RuAl (Pm-3m), cleavage through a sheet of Si on Ru sites in the (110) plane, 1.99 Si per nm² or 1 per 4 primitive cells of the plane, neutral cell, cut between atomic planes 2.11 Å apart, with Ru and Al outermost on both sides by PBEsol on rescaled r2SCAN geometries (remark: not checked against measurements; may be of another magnetic state) -> change in the relaxed work of separation per Si atom (its segregation energy from the crystal to the new surface, negative if it embrittles) -1.48 eV, relative change in the relaxed work of separation (from the pure crystal's) -9.3 %, relaxed work of separation (both faces together) 4.59 J/m²